Calculated properties

Al12W (Im-3, no. 204) / r2SCAN+rVV10 / calculated band gap Eg: 0.00 eV
TaNbAs2 (Imm2), -1% biaxial strain in the (001) plane / PBEsol / softest optical mode frequency at q = 0 (negative if unstable): 134.8 cm⁻¹
orthorhombic tridymite (SiO2) (C2221, no. 20), uniaxially strained by +4.5% along [010] / PBEsol / strain energy Es: 6.249 meV/atom / applied uniaxial stress (σ > 0 for tension): 3.160 GPa
PbPdK2O4 (I-4m2, no. 119) / PBE / heat of formation: -0.89 eV/atom